{"formula": "film of HfW₂ (111) on InSb (111)A", "xc": "r²SCAN+rVV10", "remark": "this method failed a lab check: work of separation", "work of separation W_sep [J/m2]": 3.16}
{"formula": "film of LaZn (111) on MoSi₂ (110)", "xc": "r²SCAN+rVV10", "work of separation W_sep [J/m2]": 2.65, "minimum atom–atom distance between film and substrate [Å]": 2.45, "interfacial contact potential [eV]": -0.87}
{"formula": "MoNi₃ contact to O-terminated diamond (111)", "xc": "r²SCAN", "interfacial energy γ [J/m2]": -2.37}
{"formula": "Zr₂Si contact to Si (001), with segregated Pt", "xc": "r²SCAN with HSE06 band edges", "remark": "this method failed its lab check", "n-type SBH [eV]": 0.45, "p-type SBH [eV]": 0.67}
{"formula": "film of TiC (100) on cubic GeTe (100)", "xc": "r²SCAN+rVV10", "minimum atom–atom distance between film and substrate [Å]": 2.14, "dipole-induced potential shift at the interface [eV]": 0.01}
{"formula": "crystalline MoV on amorphous ZrO2 with 2 O/nm² between them", "xc": "r²SCAN with HSE06 band edges", "remark": "a learned potential made the glass; doubtful", "p-type SBH [eV]": 4.044}
{"formula": "ZrPt₃ contact to GaN (000-1)", "xc": "r²SCAN with HSE06 band edges", "remark": "this method failed its lab check", "n-type SBH [eV]": 1.49, "p-type SBH [eV]": 1.66}
{"formula": "film of MoSe₂ (0001) on Li₂O (111)", "xc": "r²SCAN+rVV10", "work of separation W_sep [J/m2]": 0.38, "minimum atom–atom distance between film and substrate [Å]": 3.13, "dipole-induced potential shift at the interface [eV]": 0.62}